DFT results

- monoclinic HfO2 (P21/c), S on O's site, charge +1, spin 1/2, on the O site with 3 Hf at a mean 2.08 Å, about C1 symmetry, nucleus: Hf with 6 O at 2.06 to 2.17 Å and 1 S at 2.44 Å, 2.44 Å from the atom with the most spin: DFT-HSE06 (remark: this charge is never the stable one; the isotropic part lacks core polarization) ¹⁷⁷Hf Fermi contact hyperfine interaction -13.9 MHz, dipolar ¹⁷⁷Hf hyperfine coupling constant T (A∥ = a_iso + 2T) -0.72 MHz